Calculated properties

- monoclinic P21/c HfO2 with 6.25% cation-site La doping and 1.56% of O sites vacant for charge compensation, -3% biaxial strain relative to the polar phase's (111) plane, lowest-energy orientation for this phase, one Hf30La2O63 SQS cell: r²SCAN+rVV10 (remark: not checked against measurements) energy relative to the polar Pca21 film 22.0 meV per formula unit
- vacancy-compensated Ga-doped Pca2₁ ZrO2, Ga on 6.25% of cation sites and vacancies on 1.56% of O sites, -1% biaxial strain relative to the polar phase's (001) plane, lowest-energy orientation for this phase, one Zr30Ga2O63 SQS cell: DFT-LDA (remark: not checked against measurements) energy relative to the polar Pca21 film 0.0 meV per formula unit